| compound | symmetry | theory | result |
|---|---|---|---|
| Ni6Y3Ge2 | Im-3m, #229 | r2SCAN | frequency of the softest optical mode at the Brillouin-zone center 12 1/cm; highest Γ-point phonon frequency without LO–TO splitting 271 1/cm |
| Bi2BaO6 | P-31m, #162 | r²SCAN+rVV10 | frequency of the softest optical mode at the Brillouin-zone center 89 1/cm; maximum zone-center phonon frequency with LO-TO splitting 579 1/cm |
| cobalt gallate (CoGa2O4) | Fd-3m, #227 | r²SCAN+U | frequency of the softest optical mode at the Brillouin-zone center 134 1/cm |